Simulation summary

tetragonal SrCo$_2$P$_2$ (strontium cobalt phosphide) (I4/mmm, no. 139) was studied in DFT-PBE, where its DOS within ~0.4 eV of E$_F$ equals 0.697 states/eV per atom, its spin polarization ratio near the Fermi energy equals 15.68 % and its highest spin magnetic moment among all atomic sites equals 0.318 Bohr magnetons. Within r2SCAN+D3(BJ), Bi$_{Sn}$ in trigonal TiSnS$_2$Te$_2$ (P3m1, no. 156) (1 in 4) is found to have a DOS within ~0.4 eV of E$_F$ of 0.352 states/eV per atom. Within DFT-r2SCAN, Co$_{Pd}$ in cubic LiPd$_2$Sn intermetallic (Fm$\bar{3}$m, no. 225) (1 in 16) is found to have a DOS within ~0.4 eV of E$_F$ of 0.356 states/eV per atom, a spin polarization ratio near the Fermi energy of 1.28 %, a total magnetization of the cell of 1.955 Bohr magnetons and a highest spin magnetic moment among all atomic sites of 1.757 Bohr magnetons. triclinic SnGe$_2$CSi$_8$ (P1, no. 1) was studied in DFT-PBE, where its DOS within ~0.4 eV of E$_F$ equals 0.083 states/eV per atom.